Computed values

| crystal | space group | system | theory | remark | result | expt. |
|---|---|---|---|---|---|---|
| ordered Sn$_{0.5}$Si$_{0.25}$Ge$_{0.25}$O$_2$ | No. 71 | - | DFT-PBEsol | - | volume 10 Å³ per atom | - |
| ZrRuSi | P-62m | - | DFT-PBE | - | formation energy -0.9 eV per atom | - |
| CuAu-type NaBi | - | (110) slab, slab thickness = 14.4 Å | AM05 | doubtful | density of states within about 0.2 eV of the Fermi level 0.463 states/eV per atom | - |
| indium monobismuthide | No. 129 | (100) slab, slab thickness = 12.4 Å | WC | doubtful: it includes the strain energy of another functional's geometry | surface energy 0.5 J/m² | - |
| chalcopyrite magnesium silicon nitride | No. 122 | (110) slab, slab thickness = 9.8 Å | HSE06@PBE | - | electron affinity 2.4 eV | - |
| strontium silver oxide (Sr$_2$AgO$_4$) | No. 139 | (001) slab, slab thickness = 6.2 Å | DFT (LDA) | - | work function 4.4 eV | - |
| Li3LaBi2 | - | (10-10) film, about 12 Å thick | DFT-HSE06 | doubtful: the step to a band edge, which was taken from another method's bands, may not hold here | ionization energy 3.9 eV | - |
| Al$_5$NP$_4$ | No. 44 | (100) slab, slab thickness = 7.5 Å | HSE06@PBE | - | electron affinity 3.9 eV | - |
| tantalum niobium carbide (Ta$_2$NbC$_3$) | No. 71 | (010) slab, slab thickness = 8.9 Å | DFT-PBE | doubtful | density of states within about 0.2 eV of the Fermi level 0.278 states/eV per atom | - |
| corundum-type In2O3 | R-3c | (0001) surface, 9.8 Å film | PBE0@PBE | - | calculated band gap 3.4 eV | bulk In2O3 (corundum (α), R-3c): optical gap 3.7 eV |
| BiSbSeTe2 | - | sheet | BLYP+D3 | - | ionization energy 4.8 eV | - |
| AlBN$_2$ | No. 156 | neutral B-on-Al antisite defect, 36-atom simulation cell | DFT-PBE | - | calculated widest gap near the Fermi level 4.288 eV; calculated gap between filled and empty levels 4.288 eV | - |